Simulation summary

fluorinated wurtzite ZnO(10-10), with 11.9 F per nm², top Zn atom (originally bonded to 4 F and 1 O) carrying 2 hfac (the surface has 2 F fewer), 1.34 nm² cell by r2SCAN+rVV10 (remark: the surface is metastable, as it has a lower form) → atomic charge of Zn from Bader analysis 1.46 e, sum of the Bader charges of the ligands -1.50 e, outward displacement of the Zn atom 0.11 Å, shortest zinc–surface bond length 2.04 Å, number of surface bonds retained by the Zn atom 3